First-principles data

HSE run on Hf1 P2 S6 (Fdd2) finished: computed least direct gap = 3.36 eV, computed band gap with spin-orbit coupling = 3.24 eV, computed least direct gap with spin-orbit coupling = 3.32 eV
HSE run on Ni1 Ru1 Sb2 Zr2 (I4̄2d) finished: computed least direct gap = 1.13 eV, computed band gap with spin-orbit coupling = 0.83 eV, computed least direct gap with spin-orbit coupling = 1.12 eV